Simulation summary

BaInLuO₄ (Pnma) / r2SCAN+rVV10 / net moment: 0.0 μB/atom
CsCl-type LiPd (Pm3̄m) / r2SCAN+rVV10 / net moment: 0.0 μB/atom
LiRh (P6̄m2) / DFT (r2SCAN) (remark: the magnetic order is undecided) / net moment: 0.0 μB/atom
N₂S₂Tb₂Ti (I4/mmm) / DFT (r2SCAN) (remark: 4f moments left out) / net moment: 0.0 μB/atom
AcB₂C₂Th (P2/m) / DFT (r2SCAN) / net moment: 0.0 μB/atom
beta-cadmium uranate / DFT (r2SCAN) / net moment: 0.0 μB/atom
NdRuSi₂ (P2₁/m) / DFT (r2SCAN) (remark: 4f moments left out) / net moment: 0.0 μB/atom
Ba3AlSnF5 (R3m) / DFT (LDA) / net moment: 0.0 μB/atom